Q: What does DFT-HSE06 give for Ag₂HgSiSeTe₃ (010) (No. 8) (8.8 Å slab)?
A: The average nearest-neighbor distance ⟨dNN⟩ is 2.511 Å, the slab thickness d between the centres of the outermost atoms is 8.776 Å and the shortest interatomic distance is 2.289 Å.